DFT results

1. C2Ru (#59): DFT-HSE06 (remark: doubtful: it includes the strain energy of another functional's geometry) formation energy per atom 0.53 eV atom⁻¹
2. Au2V (#71): SevenNet-l3i5 (machine-learned potential) (remark: doubtful: it relaxed to a cell whose proportions differ from the given one's by over 8%) formation energy per atom 0.01 eV atom⁻¹
3. AgAsEu (#194): DFT-r2SCAN (remark: doubtful: it includes the strain energy of another functional's geometry) formation energy per atom -0.92 eV atom⁻¹
4. BiNiRhSbSr (#129), 1/1 SL: mBEEF (remark: doubtful: it includes the strain energy of another functional's geometry) formation energy per atom -0.63 eV atom⁻¹
5. PtGe2 (Pnnm): DFT-r2SCAN formation energy per atom -0.32 eV atom⁻¹
6. S2SnTe2Zr (#8): DFT (LDA) (remark: doubtful: it includes the strain energy of another functional's geometry) formation energy per atom -0.74 eV atom⁻¹
7. Au3NbZn2 (#123): DFT (LDA) (remark: doubtful: it includes the strain energy of another functional's geometry) formation energy per atom -0.22 eV atom⁻¹
8. CsCl-type RuSi (Pm-3m): DFT-HSE06 formation energy per atom -0.84 eV atom⁻¹ [experimental value: RuSi (phase not stated): formation enthalpy -67 kJ/mol (298 K)]
9. CGa2GeTi4 (#187), 2/2 SL: DFT (LDA) (remark: doubtful: it includes the strain energy of another functional's geometry) formation energy per atom -0.58 eV atom⁻¹
10. HfS2Se2V (#164), 2/2 SL: rMS-RPBEl (remark: doubtful: it includes the strain energy of another functional's geometry) formation energy per atom -0.93 eV atom⁻¹
11. B3Cr2 (#63): DFT-r2SCAN (remark: doubtful: it includes the strain energy of another functional's geometry) formation energy per atom -0.31 eV atom⁻¹
12. Cr2Ru5Rh5 (Pmma), 2 + 2 superlattice: DFT-PBEsol formation energy per atom 0.03 eV atom⁻¹
13. As2BiLa2Pd2Rh2Sb (#11), 2/2 SL: MACE-MPA-0 (machine-learned potential) formation energy per atom -0.90 eV atom⁻¹
14. MgCu2SnTe4 (P-42m): PET-MAD-S 1.6 (machine-learned potential) formation energy per atom -0.39 eV atom⁻¹
15. AsAuEu (#194): DFT-HSE06 (remark: doubtful: it includes the strain energy of another functional's geometry) formation energy per atom -1.01 eV atom⁻¹
16. Ni2Si2Y (#129): r2SCAN-L (remark: doubtful: it includes the strain energy of another functional's geometry) formation energy per atom -0.80 eV atom⁻¹